First-principles data

| Crystal | Space group | Theory | Result |
|---|---|---|---|
| V2Ni3Pd2 | C2/m | r2SCAN meta-GGA | formation energy per atom -0.19 eV atom⁻¹ |
| Au₂NiTlO₆ | No. 15 | r2SCAN+U | μ_0M_s 0.094 T |